Computed values

## ScBiS3 [R3c]
r2SCAN+D3(BJ)-ATM results
orientationally averaged electronic relative permittivity ε_r,∞: 9.256
orientationally averaged refractive index in the long-wavelength limit: 3.042

## AuCu₄Pd [F4̄3m]
PBEsol results
Poisson's ratio (Hill): 0.354
longitudinal acoustic velocity (polycrystalline average): 4.528 km s⁻¹
transverse acoustic velocity v_T in polycrystalline form: 2.153 km s⁻¹
Debye temperature from elastic wave velocities: 308.2 K